{"formula": "ferroelectric NaNO2", "lab value": "formation enthalpy -358.7 kJ/mol (298 K)", "xc": "r2SCAN meta-GGA", "formation energy per atom [eV/atom]": -1.0}
{"formula": "SrPbHf2O6", "sg": "Imm2", "xc": "DFT-LDA", "remark": "doubtful: it includes the strain energy of another functional's geometry", "formation energy per atom [eV/atom]": -3.4}
{"formula": "TiRu6Rh", "sg": "Fm-3m", "xc": "r2SCAN meta-GGA", "formation energy per atom [eV/atom]": -0.1}
{"formula": "Cs3LuBrCl5", "sg": "P1", "xc": "PBEsol+D3", "remark": "doubtful: it includes the strain energy of another functional's geometry", "formation energy per atom [eV/atom]": -2.3}
{"formula": "InGa7As8", "sg": "R3m", "xc": "r2SCAN meta-GGA", "formation energy per atom [eV/atom]": -0.4}
{"formula": "CaCP2", "sg": "R-3m", "xc": "PET-MAD-S 1.6 (machine-learned potential)", "formation energy per atom [eV/atom]": -0.2}
{"formula": "Fr2AgGaF6", "sg": "Fm-3m", "xc": "r2SCAN+D3(BJ)-ATM", "formation energy per atom [eV/atom]": -2.7}
{"formula": "Ba3TiSn2O9", "sg": "P-3m1", "xc": "SevenNet-l3i5 (machine-learned potential)", "formation energy per atom [eV/atom]": -2.5}
{"formula": "CaPdF6", "sg": "Fm-3m", "xc": "SevenNet-l3i5 (machine-learned potential)", "formation energy per atom [eV/atom]": -2.3}
{"formula": "Mg3CdSe4", "sg": "R-3m", "xc": "r2SCAN meta-GGA", "formation energy per atom [eV/atom]": -1.2}
{"formula": "Mn2FeIn", "sg": "F-43m", "xc": "mBEEF", "remark": "not the ground state", "formation energy per atom [eV/atom]": 0.2}
{"formula": "V3PtN", "sg": "Pm-3m", "xc": "LAK", "formation energy per atom [eV/atom]": -0.9}